DFT results

Compound; Symmetry; System; Functional; Remark; Surface energy γ [J/m2]
tetragonal Ag1 Al1 Mg2 Te4; I-42m; (110)-oriented surface; DFT-r2SCAN; -; 0.4
Ruddlesden-Popper Sr2TiO4; I4/mmm; (001)-oriented surface; DFT-r2SCAN; -; 0.8
orthorhombic Ca1 O3 Zn2; Cmc21; (010)-oriented surface; DFT-r2SCAN; -; 1.0
Co2MnAl; Fm-3m; (331) surface; DFT-r2SCAN; -; 2.5
tetragonal K2 Ni1 O2; I4/mmm; (001)-oriented surface; r2SCAN+U; -; 0.2
tetragonal In11 S16; P-4m2; (110)-oriented surface; r2SCAN+rVV10; -; 0.4
tetragonal In4 Mg1 Ni1; P4/mmm; (111)-oriented surface, no spin; r2SCAN+rVV10; perhaps lowered by a distortion; 0.8
Th5As4Se; Immm; (011) surface; DFT-r2SCAN; -; 1.1